Calculated properties

clean (111) surface of Ir, reaction Cl* + AlMe2* → AlMe2Cl (ligand's removal by a reducing agent's fragment; following AlMe2Cl → AlMe2* + Cl*; the grafted Al is bonded to three Ir of the surface), 1.02 nm² cell by rev-vdW-DF2//r2SCAN+rVV10 (remark: not checked against measurements) => E_rxn to fully separated products 1.87 eV, E_rxn, adsorbed final state, no desorption -0.11 eV, desorption energy E_des (gaseous product) 1.98 eV
bare molybdenum(110), reaction HCOOH → CHO2* + H* (by C-H scission), 1.12 nm² cell by r2SCAN+rVV10 (remark: not checked against measurements) => ΔE_rxn (separated reactants → adsorbed products) -2.39 eV
clean TiSi₂(001) with the C54 structure, reaction HfCp2Cl2 → Hf(C5H5)Cl2* + C5H5* (with further changes of bonds; HfCp2Cl2 = dichlorobis(cyclopentadienyl)hafnium), 1.57 nm² cell by optB88-vdW//r2SCAN+rVV10 (remark: not checked against measurements; other bonds change too; the slab has a lower form) => ΔE_rxn (separated reactants → adsorbed products) -3.01 eV
Si(100)-(2×1) surface with one OH and one H per dimer and all OH groups aligned on one side of the row, reaction Si-H* + MoO2Cl2 → Si-(MoO2Cl2·H)*, 1.18 nm² cell by r2SCAN+rVV10 (remark: not checked against measurements) => ΔE_rxn (separated reactants → adsorbed products) -0.83 eV
formation of surface-bound ethylcyclopentadienyl and SiI from adsorbed cyclo[C(CH₂CH₃)(SiI)CHCHCHCH] on the Si termination of NiSi₂(111) by r2SCAN+rVV10//rev-vdW-DF2 (remark: not checked against measurements) => reaction energy at infinite separation of the adsorbed species 0.23 eV
α-cristobalite SiO₂(101) surface with 4.9 single silanols/nm², etch step (*O)2TiF2 + HCl(g) → (*O)TiClF2 + *OH (HCl breaking the Ti-O back bond; once the site has reacted with 1 HF; Ti in place of the reacting Si atom; the site also has a dative bond to *OH), 1.63 nm² cell by r2SCAN+rVV10 (remark: not checked against measurements; other bonds change too) => reaction energy ΔE at the best site identified (product minus isolated reactants) -0.37 eV
Cu2O(100) with 5.6 bridging OH per nm² (a model of copper's native oxide), reaction Mo(C6H6)2 → Mo(C6H6)* + C6H6, 1.43 nm² cell by r2SCAN+rVV10 (remark: not checked against measurements; a structure isn't fully relaxed) => reaction energy from the separated reactants to the separated products 0.15 eV, reaction energy from the separated reactants to the separated products, with the surface annealed -0.07 eV
the reaction SiN* → N* + Si* on Al-terminated Al3Ta(110) by rev-vdW-DF2 (remark: not checked against measurements) => reaction energy at infinite separation of the adsorbed species 0.90 eV